First-principles data

Q: What does rev-vdW-DF2 give for acac ligand detachment from Rh(acac)3* to give Rh(acac)2* + acac* on Rh(211) with B preadsorbed at 11.2 × 10¹⁴ atoms/cm² (1.78 nm² cell, acac: acetylacetonate) (remark: DFT didn't follow the whole path)?
A: The Rh-O distance in the transition state (breaking bond) is 2.23 Å, the magnitude of the transition state's imaginary frequency (rigid slab) is 114 cm-1, the net Bader charge on the adsorbate in the transition state is -0.81 e and the zero-point correction to the forward barrier is -0.12 eV.